Calculated properties

crystal, functional, remark, hole barrier from the lower sheet into the upper [eV]
GeH/SnSe₂ vdW heterojunction, r²SCAN+rVV10 with HSE06 band edges, "unreliable, as it has next to no gap; this method failed a lab check: barrier for holes", -1.06
LaOI/PbFI vdW heterojunction, r²SCAN+rVV10 with HSE06 band edges, this method failed a lab check: barrier for holes, 0.0193
HfSeS on PdSe2, r²SCAN+rVV10 with HSE06 band edges, this method failed a lab check: barrier for holes, 0.133
MoSeS on MoSeTe, r²SCAN+rVV10 with HSE06 band edges, this method failed a lab check: barrier for holes, 1.20
HfSeS on MoTeS, r²SCAN+rVV10 with HSE06 band edges, this method failed a lab check: barrier for holes, -0.0951
Ca(OH)₂/ZrSSe vdW heterojunction, r²SCAN+rVV10 with HSE06 band edges, this method failed a lab check: barrier for holes, -0.145
CdCl₂/MoSi₂N₄ vdW heterojunction, r²SCAN+rVV10 with HSE06 band edges, this method failed a lab check: barrier for holes, 3.00
SnSe on HfS3, r²SCAN+rVV10 with HSE06 band edges, "unreliable, as it has next to no gap; this method failed a lab check: barrier for holes", -1.81
MgI2 on SiH, r²SCAN+rVV10 with HSE06 band edges, this method failed a lab check: barrier for holes, 1.19
MgI₂/MoSeTe vdW heterojunction, r²SCAN+rVV10 with HSE06 band edges, this method failed a lab check: barrier for holes, 1.80
GeI₂/HfNBr vdW heterojunction, r²SCAN+rVV10 with HSE06 band edges, this method failed a lab check: barrier for holes, -0.749
LaOBr/PtS₂ vdW heterojunction, r²SCAN+rVV10 with HSE06 band edges, this method failed a lab check: barrier for holes, 1.04
CaI₂/MoSi₂N₄ vdW heterojunction, r²SCAN+rVV10 with HSE06 band edges, this method failed a lab check: barrier for holes, 1.12
Bi2Te3 on GaS, r²SCAN+rVV10 with HSE06 band edges, this method failed a lab check: barrier for holes, -1.21
MgCl₂/GeH vdW heterojunction, r²SCAN+rVV10 with HSE06 band edges, this method failed a lab check: barrier for holes, 4.09
LaOI/ZrS₂ vdW heterojunction, r²SCAN+rVV10 with HSE06 band edges, this method failed a lab check: barrier for holes, -0.00561